Computed values

| Compound | Space group | Functional | Remark | Result |
|---|---|---|---|---|
| CoFe₇ | Pmmm, #47 | DFT (r2SCAN) | - | elastic constant (C11) 250 GPa; elastic constant (C12) 156 GPa; elastic constant (C13) 148 GPa; elastic constant (C22) 291 GPa; elastic constant (C23) 96.0 GPa; elastic constant (C33) 296 GPa |
| Cu4Sb | I4/m | DFT (r2SCAN) | - | resistivity times mean free path along worst axis 11.0 ×10⁻¹⁶ Ω m² |
| Al₄La₂NiPd₃ | P4̄m2, #115 | DFT (r2SCAN) | - | states at the Fermi level per eV per atom of its element (La 5d) 1.03; states at the Fermi level per eV per atom of its element (La 4f) 0.085; states at the Fermi level per eV per atom of its element (Ni 3d) 0.68; states at the Fermi level per eV per atom of its element (Pd 4d) 0.20; states at the Fermi level per eV per atom of its element (Al 3p) 0.71 |
| Ba₄InNb₃O₁₂ | Im3̄m, #229 | DFT (r2SCAN) | - | interband ε2 (3 eV) 0.33; interband ε2 (5 eV) 4.6 |
| FrPmSe₂ | R3̄m, #166 | r²SCAN+rVV10 shifted to the HSE06 gap | 4f levels left out | computed onset above band gap 0.56 eV; onset of direct absorption at 10 per μm 3.25 eV; direct absorption at 589 nm 0.00 per μm; efficiency of an ideal solar cell 0.5 μm thick by direct absorption 2.6 % |
| PPtSi | Pbca, #61 | hybrid DFT (HSE06) | - | computed least direct gap 0.53 eV; computed band gap with spin-orbit coupling 0.56 eV; computed least direct gap with spin-orbit coupling 0.56 eV |
| AgNO₂ | Imm2, #44 | r²SCAN+rVV10 | elastically unstable | elastic constant (C11) 39.7 GPa; elastic constant (C12) 29.1 GPa; elastic constant (C13) 25.1 GPa; elastic constant (C22) 64.8 GPa; elastic constant (C23) 56.7 GPa; elastic constant (C33) 167 GPa |
| Ca2Os2I | P63/mmc | r²SCAN+rVV10 | - | volume 26.3 Å³/atom |
| Ni₄SiZn₃ | P4/mmm, #123 | DFT (r2SCAN) | - | plasma frequency 5.46 eV; rms Fermi velocity 6.03 ×10⁵ m/s; resistivity times mean free path 10.9 ×10⁻¹⁶ Ω m²; lowest plasma frequency 5.13 eV; highest plasma frequency 6.07 eV; resistivity times mean free path along best axis 10.7 ×10⁻¹⁶ Ω m² |
| CFeGaMo | P3̄m1, #164 | DFT (r2SCAN) | - | plasma frequency 2.92 eV; rms Fermi velocity 3.12 ×10⁵ m/s; resistivity times mean free path 22.1 ×10⁻¹⁶ Ω m²; lowest plasma frequency 1.10 eV; highest plasma frequency 3.49 eV; resistivity times mean free path along best axis 16.1 ×10⁻¹⁶ Ω m² |
| ReRuTa₃ | P4/mmm, #123 | DFT (r2SCAN) | - | mean Bader charge (Ta) 0.82 e; mean Bader charge (Re) -1.26 e; mean Bader charge (Ru) -1.20 e |
| Mg₆ScY₃ | P2₁/m, #11 | DFT (r2SCAN) | - | plasma frequency 2.35 eV; rms Fermi velocity 2.74 ×10⁵ m/s; resistivity times mean free path 26.7 ×10⁻¹⁶ Ω m²; lowest plasma frequency 2.17 eV; highest plasma frequency 2.61 eV; resistivity times mean free path along best axis 22.7 ×10⁻¹⁶ Ω m² |
| FeO₉Sb₂Sr₃ | C2/m, #12 | r²SCAN+U | - | computed band gap 0.00 eV |
| Au₃Ge₄PdY₂ | P4̄m2, #115 | DFT (r2SCAN) | - | reflectance (450 nm) 51 %; reflectance (550 nm) 55 %; reflectance (633 nm) 56 %; reflectance (650 nm) 57 % |
| CrGeRuV | F4̄3m, #216 | DFT (r2SCAN) | - | mean Bader basin volume (V) 9.9 Å³; mean Bader basin volume (Cr) 11.2 Å³; mean Bader basin volume (Ru) 17.1 Å³; mean Bader basin volume (Ge) 14.3 Å³ |
| HfNi2Al5 | I4/mmm | DFT (r2SCAN) | - | interband ε2 (3 eV) 19; interband ε2 (5 eV) 11 |
| AsNbSi | P4/nmm, #129 | DFT (r2SCAN) | - | states at the Fermi level 0.18 per eV per atom |
| BiPd₁₄Zn | P4/mmm, #123 | DFT (r2SCAN) | - | colour CIELAB (L*) 84; colour CIELAB (a*) 2; colour CIELAB (b*) 4; colour CIELAB (C*) 5 |
| BaClCuO₄P | P2₁2₁2₁, #19 | r²SCAN+U | - | quadrupole coupling size (Cl) 9.05 MHz; highest NQR line (Cl) 5.11 MHz |
| CaMg₁₁Pd | C2/m, #12 | DFT (r2SCAN) | - | states at the Fermi level 0.54 per eV per atom |
| Al₂MnTi₈ | Immm, #71 | DFT (r2SCAN) | - | shear modulus 64.3 GPa; Young's modulus 162 GPa; Poisson ratio 0.26; density 4.52 g/cm³; hydrostatic bulk modulus 111 GPa; universal anisotropy index 0.18 |
| Zr6Al7 | R-3m | DFT (r2SCAN) | - | states at the Fermi level per eV per atom of its element (Zr 4d) 0.87; states at the Fermi level per eV per atom of its element (Al 3p) 0.091 |
| BeCoSi2O6 | Ibam | r²SCAN+U | - | distance to the next valence band of its spin 0.17 eV |
| Sc4NiAu3 | P4/mmm | DFT (r2SCAN) | - | electrons per atom (filled shells, Sc 3d) 1.9; band centre from the Fermi level (filled shells, Sc 3d) -2.34 eV; electrons per atom (filled shells, Ni 3d) 8.9; band centre from the Fermi level (filled shells, Ni 3d) -1.98 eV; electrons per atom (filled shells, Au 5d) 9.6; band centre from the Fermi level (filled shells, Au 5d) -5.26 eV |
| PRbSn | P6₃mc, #186 | r²SCAN+rVV10 | - | distance to the next valence band 0.85 eV |
| La2YZrP4 | P2/m | DFT (r2SCAN) | - | elastic constant (C44) 77.1 GPa; elastic constant (C55) 76.8 GPa; elastic constant (C66) 59.1 GPa; elastic constant (C15) -22.9 GPa; elastic constant (C25) 23.1 GPa; elastic constant (C35) -0.7 GPa |
| Au₂F₁₂Mg | P4̄m2, #115 | r²SCAN+rVV10 | - | field gradient Vzz (Mg) -0.091 ×10²¹ V/m²; field gradient's asymmetry (Mg) 0.00; quadrupole coupling size (Mg) 0.437 MHz; highest NQR line (Mg) 0.131 MHz |
| AuPd₅Pt₂ | C2/m, #12 | DFT (r2SCAN) | - | mean Bader charge (Pd) 0.09 e; mean Bader charge (Pt) -0.18 e; mean Bader charge (Au) -0.10 e |
| KNiAu3(CN)6 | P312 | DFT (r2SCAN) | - | quadrupole coupling size (N) 3.04 MHz; highest NQR line (N) 2.32 MHz |
| AlLaMgNi | Amm2, #38 | DFT (r2SCAN) | - | colour CIELAB (L*) 81; colour CIELAB (a*) -1; colour CIELAB (b*) 0.00; colour CIELAB (C*) 1 |
| Ag₂CaSe₄Si | I222, #23 | r²SCAN+rVV10 shifted to the HSE06 gap | - | computed onset above band gap 1.48 eV; onset of direct absorption at 10 per μm 3.01 eV; direct absorption at 589 nm 0.53 per μm; efficiency of an ideal solar cell 0.5 μm thick by direct absorption 6.0 % |
| Nd₃Pt₇Sb₄ | C2/m, #12 | DFT (r2SCAN) | - | energy of formation -0.96 eV/atom |